Simulation summary

r2SCAN+rVV10 predicts that ZnZr2(211) surface in I4/mmm, No. 139 has a work function φ of 3.81 eV.